{"compound": "HfO₂ (polar orthorhombic, No. 29) doped with Al and Ta on 6.25% and 6.25% of the cation sites respectively", "system": "zero external stress, single Hf₂₈Al₂Ta₂O₆₄ SQS cell, concerted ferroelectric switching by O migration across the cation layers via Pbcm", "method": "DFT (LDA)", "remark": "not checked against measurements", "polarization reversal barrier [meV per formula unit]": 153.8, "energy of the switched state referenced to the as-built state, dopants staying on the same sites [meV per formula unit]": 2.1, "spontaneous polarisation along c, taken as half the switched charge [μC/cm2]": 72.1}